HSE06 on r²SCAN geometries run on amorphous phase of InGaZnO4 (270 K/ps quench), O atom (bonded to 2 In, 1 Ga and 1 Zn; 3.04 Å from the defect) at an O vacancy with one H 4.0 Å away (charge -1; as H on metal; the missing O was bonded to 2 In and 1 Ga; the metals nearest to the vacant site are Zn at 1.7 Å, In at 2.0 Å, In at 2.5 Å, Zn at 3.0 Å and Ga at 3.5 Å) (remark: such values missed their lab check; a learned potential made the glass; it may ionize in a larger cell; metals trap two of the electrons, and in HSE06 such forms are almost never as stable as charge +1) finished: NQCC C_Q for ¹⁷O = 1.68 MHz
r2SCAN meta-GGA run on a-InZnO (In:Zn = 5:1), O atom (bonded to 2 In and 2 Zn; to 1 In and 2 Zn without the defect; 3.58 Å from the defect) at interstitial H (charge -1; as H on metal; nearest metals In at 1.9 Å, In at 1.9 Å, In at 3.2 Å, In at 3.2 Å and In at 3.5 Å) (remark: such values missed their lab check; a learned potential made the glass; usually not the lowest form at this charge; includes a lasting rearrangement of the glass; the sign means little, as η is near 1) finished: NQCC C_Q for ¹⁷O = 3.00 MHz, asymmetry parameter of the nuclear quadrupole interaction = 0.99
r2SCAN meta-GGA run on a-InGaZnO (In:Ga:Zn = 1:3:2), O atom (bonded to 2 Ga and 2 Zn; 2.84 Å from the defect) at an O vacancy holding two H (charge 0; as two H on metals; the missing O was bonded to 2 Ga and 2 Zn; nearest metals Zn at 1.9 Å, Ga at 2.0 Å, Ga at 2.1 Å, Zn at 2.4 Å and Zn at 3.4 Å) (remark: such values missed their lab check; a learned potential made the glass; the sign means little, as η is near 1) finished: NQCC C_Q for ¹⁷O = -2.29 MHz, asymmetry parameter of the nuclear quadrupole interaction = 0.96
HSE06 on r²SCAN geometries run on a-InGaO (In:Ga = 1:1), O atom (bonded to 2 In and 1 Ga; 3.95 Å from the defect) at an O vacancy holding one H (charge -1; as H on metal; the missing O was bonded to 2 In and 2 Ga; nearest metals Ga at 1.9 Å, In at 2.1 Å, In at 2.2 Å, Ga at 2.3 Å and Ga at 3.6 Å) (remark: such values missed their lab check; a learned potential made the glass; metals trap two of the electrons, and in HSE06 such forms are almost never as stable as charge +1) finished: NQCC C_Q for ¹⁷O = 3.57 MHz
r2SCAN meta-GGA run on amorphous Ga2O3 (a-Ga2O3), O atom (of a hydroxyl; neighbours Ga at 1.83 Å (which has 4 O), Ga at 2.03 Å (6 O); H at 0.978 Å; 0.98 Å from the defect) at interstitial H (charge -1; as a hydroxyl; nearest metals Ga at 2.3 Å, Ga at 2.5 Å, Ga at 2.7 Å, Ga at 2.8 Å and Ga at 3.0 Å) (remark: such values missed their lab check; a learned potential made the glass; metals trap two of the electrons; includes a lasting rearrangement of the glass) finished: NQCC C_Q for ¹⁷O = 7.48 MHz, asymmetry parameter of the nuclear quadrupole interaction = 0.59
LAK on r²SCAN geometries run on amorphous In-Zn oxide (In:Zn = 2:1), O atom (bonded to 3 In and 1 Zn at 2.10 to 2.20 Å), defect-free, quenched sample 6 (remark: such values missed their lab check; a learned potential made the glass) finished: NQCC C_Q for ¹⁷O = -2.00 MHz
r2SCAN meta-GGA run on a-InGaZnO (In:Ga:Zn = 2:1:3), O atom (bonded to 3 Zn; 3.31 Å from the defect) at an O vacancy with one H 3.6 Å away (charge -1; as H on metal; the missing O was bonded to 1 In, 2 Ga and 1 Zn; the metals nearest to the vacant site are Ga at 1.3 Å, In at 1.7 Å, Zn at 2.7 Å, Ga at 3.1 Å and Zn at 3.3 Å) (remark: such values missed their lab check; a learned potential made the glass; metals trap two of the electrons, and in HSE06 such forms are almost never as stable as charge +1; the sign means little, as η is near 1) finished: NQCC C_Q for ¹⁷O = 2.21 MHz, asymmetry parameter of the nuclear quadrupole interaction = 0.97
LAK on r²SCAN geometries run on a-InGaZnO (In:Ga:Zn = 3:1:2), O atom (bonded to 2 In and 1 Ga; 2.70 Å from the defect) at an O vacancy holding two H (charge +2; as one H on metal and a hydroxyl; the missing O was bonded to 1 In and 2 Zn; nearest metals Zn at 1.9 Å, Zn at 2.0 Å, In at 2.1 Å, In at 3.3 Å and Ga at 3.4 Å) (remark: such values missed their lab check; a learned potential made the glass) finished: NQCC C_Q for ¹⁷O = 5.24 MHz
r²SCAN with semicore states run on a-GaZnO (Ga:Zn = 5:1), O atom (bonded to 2 Ga and 1 Zn at 1.83 to 1.98 Å), sample 5, generated by quenching, no defect introduced (remark: such values missed their lab check; a learned potential made the glass) finished: NQCC C_Q for ¹⁷O = 5.49 MHz
LAK on r²SCAN geometries run on a-InGaZnO (In:Ga:Zn = 3:2:1), O atom (bonded to 2 In, 1 Ga and 1 Zn; 3.52 Å from the defect) at an O vacancy holding one H (charge -1; as H on metal; the missing O was bonded to 2 In and 2 Ga; nearest metals Ga at 1.7 Å, Ga at 1.9 Å, In at 2.9 Å, In at 3.4 Å and In at 3.4 Å) (remark: such values missed their lab check; a learned potential made the glass; it may ionize in a larger cell; metals trap two of the electrons, and in HSE06 such forms are almost never as stable as charge +1; includes a lasting rearrangement of the glass) finished: NQCC C_Q for ¹⁷O = 2.54 MHz
LAK on r²SCAN geometries run on amorphous In2O3 (a-In2O3), O atom (bonded to 3 In at 2.05 to 2.14 Å), sample 6, generated by quenching, no defect introduced (remark: such values missed their lab check; a learned potential made the glass) finished: NQCC C_Q for ¹⁷O = 3.76 MHz
HSE06 on r²SCAN geometries run on a-GaZnO (Ga:Zn = 1:5), O atom (bonded to 2 Ga; to 2 Ga and 1 Zn without the defect; 3.12 Å from the defect) at interstitial H (charge -1; as a hydroxyl; nearest metals Ga at 2.4 Å, Zn at 2.6 Å, Zn at 2.7 Å, Zn at 2.8 Å and Zn at 2.8 Å) (remark: such values missed their lab check; a learned potential made the glass; metals trap two of the electrons, and in HSE06 such forms are almost never as stable as charge +1; includes a lasting rearrangement of the glass; the sign means little, as η is near 1) finished: NQCC C_Q for ¹⁷O = -5.44 MHz
LAK on r²SCAN geometries run on amorphous In-Ga oxide (In:Ga = 1:5), O atom (bonded to 1 In and 2 Ga; 3.05 Å from the defect) at an O vacancy (charge +2; the missing O was bonded to 1 In and 2 Ga; nearest metals Ga at 2.1 Å, Ga at 2.3 Å, In at 2.4 Å, Ga at 3.1 Å and Ga at 3.2 Å) (remark: such values missed their lab check; a learned potential made the glass; includes a lasting rearrangement of the glass) finished: NQCC C_Q for ¹⁷O = 4.74 MHz
r2SCAN meta-GGA run on a-InGaZnO (In:Ga:Zn = 2:1:2), O atom (bonded to 1 In and 3 Zn; 3.83 Å from the defect) at an O vacancy (charge +2; the missing O was bonded to 2 In, 1 Ga and 1 Zn; nearest metals Zn at 2.0 Å, Ga at 2.5 Å, In at 2.6 Å, In at 2.7 Å and Ga at 2.8 Å) (remark: such values missed their lab check; a learned potential made the glass) finished: NQCC C_Q for ¹⁷O = 1.70 MHz, asymmetry parameter of the nuclear quadrupole interaction = 0.86
LAK on r²SCAN geometries run on amorphous In-Ga-Zn oxide (In:Ga:Zn = 5:1:3), O atom (bonded to 2 In and 2 Zn at 1.97 to 2.09 Å), defect-free, quenched sample 5 (remark: such values missed their lab check; a learned potential made the glass; the sign means little, as η is near 1) finished: NQCC C_Q for ¹⁷O = 2.28 MHz
r2SCAN meta-GGA run on a-InGaZnO (In:Ga:Zn = 1:1:2), O atom (bonded to 1 Ga and 3 Zn; 3.01 Å from the defect) at an O vacancy (charge +2; the missing O was bonded to 2 Ga and 1 Zn; nearest metals Zn at 2.6 Å, Ga at 2.9 Å, Ga at 3.0 Å, Zn at 3.1 Å and Zn at 3.2 Å) (remark: such values missed their lab check; a learned potential made the glass; includes a lasting rearrangement of the glass) finished: NQCC C_Q for ¹⁷O = -2.84 MHz, asymmetry parameter of the nuclear quadrupole interaction = 0.51
HSE06 on r²SCAN geometries run on a-InZnO (In:Zn = 1:3), O atom (bonded to 4 Zn; 3.72 Å from the defect) at an O vacancy with one H 2.2 Å away (charge -1; as H on metal; the missing O was bonded to 1 In and 3 Zn; the metals nearest to the vacant site are Zn at 1.6 Å, In at 1.9 Å, Zn at 2.1 Å, Zn at 2.2 Å and Zn at 3.2 Å) (remark: such values missed their lab check; a learned potential made the glass; the structure isn't a minimum in HSE06; it may ionize in a larger cell; metals trap two of the electrons, and in HSE06 such forms are almost never as stable as charge +1) finished: NQCC C_Q for ¹⁷O = 1.38 MHz
r2SCAN meta-GGA run on a-GaZnO (Ga:Zn = 2:1), O atom (bonded to 1 Ga and 3 Zn; 2.86 Å from the defect) at interstitial H (charge -1; as H on metal; nearest metals Zn at 1.6 Å, Ga at 1.8 Å, Ga at 2.9 Å, Zn at 3.1 Å and Zn at 3.2 Å) (remark: such values missed their lab check; a learned potential made the glass; usually not the lowest form at this charge) finished: NQCC C_Q for ¹⁷O = -1.56 MHz, asymmetry parameter of the nuclear quadrupole interaction = 0.05
LAK on r²SCAN geometries run on a-InZnO (In:Zn = 1:5), O atom (bonded to 4 Zn; 2.99 Å from the defect) at an O vacancy holding one H (charge -1; as H on metal; the missing O was bonded to 1 In and 3 Zn; nearest metals Zn at 1.8 Å, Zn at 2.0 Å, Zn at 2.2 Å, In at 2.7 Å and Zn at 3.0 Å) (remark: such values missed their lab check; a learned potential made the glass; it may ionize in a larger cell; metals trap two of the electrons, and in HSE06 such forms are almost never as stable as charge +1; includes a lasting rearrangement of the glass) finished: NQCC C_Q for ¹⁷O = -1.99 MHz
r2SCAN meta-GGA run on amorphous In-Ga oxide (In:Ga = 3:1), O atom (bonded to 2 In and 2 Ga; 3.84 Å from the defect) at interstitial H (charge -1; as H on metal; nearest metals Ga at 1.7 Å, In at 2.0 Å, Ga at 2.6 Å, In at 3.6 Å and Ga at 3.7 Å) (remark: such values missed their lab check; a learned potential made the glass; usually not the lowest form at this charge) finished: NQCC C_Q for ¹⁷O = -3.12 MHz, asymmetry parameter of the nuclear quadrupole interaction = 0.57
r²SCAN with semicore states run on amorphous Ga-Zn oxide (Ga:Zn = 1:1), O atom (bonded to 1 Ga and 2 Zn at 1.84 to 1.96 Å) (the lower in coupling of 2 such), defect-free, quenched sample 5 (remark: such values missed their lab check; a learned potential made the glass) finished: NQCC C_Q for ¹⁷O = 4.92 MHz
r2SCAN meta-GGA run on amorphous In-Ga-Zn oxide (In:Ga:Zn = 2:3:1), O atom (bonded to 2 Ga and 1 Zn; 3.93 Å from the defect) at interstitial H (charge -1; as a hydroxyl; nearest metals Ga at 2.6 Å, Ga at 2.6 Å, Ga at 2.8 Å, Ga at 3.4 Å and Zn at 3.4 Å) (remark: such values missed their lab check; a learned potential made the glass; it may ionize in a larger cell; metals trap two of the electrons, and in HSE06 such forms are almost never as stable as charge +1; the sign means little, as η is near 1) finished: NQCC C_Q for ¹⁷O = 4.31 MHz, asymmetry parameter of the nuclear quadrupole interaction = 0.98
HSE06 on r²SCAN geometries run on a-GaZnO (Ga:Zn = 1:2), O atom (bonded to 1 Ga and 2 Zn; 2.87 Å from the defect) at an O vacancy holding two H (charge 0; as two H on metals; the missing O was bonded to 1 Ga and 3 Zn; nearest metals Ga at 1.7 Å, Zn at 2.2 Å, Zn at 2.4 Å, Zn at 2.5 Å and Zn at 3.3 Å) (remark: such values missed their lab check; a learned potential made the glass; includes a lasting rearrangement of the glass) finished: NQCC C_Q for ¹⁷O = 4.87 MHz
LAK on r²SCAN geometries run on a-InGaZnO (In:Ga:Zn = 1:4:1), O atom (bonded to 3 Ga; 3.83 Å from the defect) at interstitial H (charge -1; as a hydroxyl; nearest metals Zn at 2.4 Å, Ga at 2.5 Å, In at 2.6 Å, Zn at 2.7 Å and Zn at 2.7 Å) (remark: such values missed their lab check; a learned potential made the glass; it may ionize in a larger cell; metals trap two of the electrons, and in HSE06 such forms are almost never as stable as charge +1) finished: NQCC C_Q for ¹⁷O = 3.69 MHz